formula & symmetry & functional & remark & energy measured from that of the Cmm2 ordering with an unlike-pair fraction of 58% [meV/atom] \\
\hline
Se$_5$Sn$_4$Te$_3$Zn$_4$ & Cm & r2SCAN+rVV10 & doubtful: a label or description may not fit the structure that was computed & -0.712 \\